Computed values

Compound, Space group, System, Method, Spin population summed over all Hf atoms [electrons], Spin population summed over all Lu atoms [electrons], Spin population summed over all O atoms [electrons], Spin population summed over all Zr atoms [electrons]
monoclinic HfO2, P21/c, "Lu on Hf's site next to Zr on Hf's site, charge 0, spin 1/2, about C1 symmetry", DD-PBE0 on HSE06 geometries, -0.03, 0.00, 1.03, 0.00